Computed values

We ran HSE06 on Sr2RuZnO6 [I4/m] and found that its net magnetization is 0.20 μB/atom.
We ran HSE06 on Li2BaAsP [I4mm] and found that its calculated minimum direct band gap is 1.045 eV.